Computed values

chalcopyrite CdGeP2 [I-42d], carriers: electrons | a thermal average over PBEsol's bands (fitted to HSE06's) | electron conductivity effective mass (HSE06) 0.122 m0
ZrCoGe(201) [Pnma, No. 62] | DFT-r2SCAN | work function Φ 3.86 eV